PBEsol on HSE06 geometries run on w-aluminum nitride, Y_Al-Ti_Al complex, charge -1, spin 1, about Cs symmetry, nucleus: Ti with 5 N at 2.04 to 2.69 Å, part of the defect and with the most spin (remark: transition-metal guests' couplings missed their lab check; the orbital term is left out, and may be large) finished: dipolar hyperfine constant T for ⁴⁷Ti (A∥ = a_iso + 2T) = -4.94 MHz